DFT results

We ran PBEsol on K3Cd3OCl8 (space group P1, no. 1) (pair in the middle configuration) and found that its net μ_spin per cell is 2 μ_B and its maximum spin magnetic moment on a single atom is 0.780 μ_B.
When Cl_{F} (site 3 of 3) in CaVF5 (space group C2/c, no. 15) (1 out of 20) is calculated with PBEsol+U, the net μ_spin per cell is 8 μ_B and the maximum spin magnetic moment on a single atom is 1.863 μ_B.